* RbSrIrH6 (F-43m): DFT (PBEsol) ε_s 9.2
* YIn2AlN4 (I-4): DFT (PBEsol) ε_s 11.9